Calculated properties

t-ZrO<sub>2</sub> (101) slab in vacuum (P42/nmc, 6 cation layers), indexed on a 3.6 × 3.6 × 5.2 Å cell, with 2 H2O taken up on each face, doped with 1 Si for Zr per 45 Å² cell, dopants in the second cation layer; r2SCAN+rVV10 (remark: this method missed its lab check); E<sub>seg</sub>(Si) relative to a mid-film site (negative means segregation is preferred) -0.453 eV per Si